compound, space group, theory, theoretical E_gap [eV]
ZnSn₂CdO₄, Imm2, HSE06@PBE, 1.30